Simulation summary

crystal, space group, case, method, remark, result
gas-phase reaction HfCpCl3 + Si(NH2)(OSiH3)3 → Hf(NH2)CpCl2 + SiCl(OSiH3)3, -, second reactant: a molecular model of an amino group on oxide; surface modeled: silicon oxynitride, ωB97M-V//ωB97X-D3(BJ), not checked against measurements, "enthalpy change from reactants to products at 298 K 54.3 kJ/mol; ΔG_rxn (100 °C, 1 bar) 54.1 kJ/mol; ΔG_rxn (200 °C, 1 bar) 54.3 kJ/mol; ΔG_rxn (300 °C, 1 bar) 54.6 kJ/mol; ΔG_rxn (400 °C, 1 bar) 54.9 kJ/mol"
"amorphous Si28B6P4O75 (BPSG, 3 B : 2 P : 14 Si)", -, "reaction P-O + H2 → P-H + H-O of one molecule with one P-O bond, one typical scissile bond of 1.56 Å, first coordination shell of the attacked P: 4 O, of the leaving O: 1 P and 1 Si subtending 143°", r²SCAN+rVV10, this method missed its lab check on reaction energies; the glass is a bond-switching model, Gibbs free energy of reaction at 25 °C with each gas at 1 bar 1.09 eV; Gibbs free energy of reaction at 400 °C with each gas at 1 bar 1.59 eV; Gibbs free energy of reaction at 900 °C with each gas at 1 bar 2.26 eV
vitreous MgSiO3, -, "reaction Mg-O + H2O → Mg-OH + H-O of one molecule with one Mg-O bond, one reaction site selected for a low transition state, bond length 1.91 Å, 5 O on the attacked Mg, 1 Si and 2 Mg on the leaving O, angles to that bond at O of 88° and 170°", PBE0-D3(BJ) on r²SCAN+rVV10 geometries, the same calculation in r2SCAN+rVV10 missed its lab check on reaction energies; a learned potential made the glass; other bonds change too; the search is unsure in glasses with a metal; the attacked bond doesn't fully break, product-state energy with the free molecule plus empty glass as the zero of energy (negative = more stable) -0.83 eV
3C-SiC, F-43m, "O on C's site next to a vacancy of Si, 3C polytype, charge +1, spin 3/2, about C3v symmetry, nucleus: Si with 4 C at 1.88 to 1.89 Å, 4.6 Å from the atom with the most spin, mean of 3 alike", DD-PBE0 on HSE06 geometries, a state with opposed spins is lower; not HSE06's ground state; the isotropic part lacks core polarization, isotropic HFCC of ²⁹Si -2.05 MHz; ²⁹Si anisotropic HFCC A_aniso (A∥ = A_iso + 2A_aniso) -0.48 MHz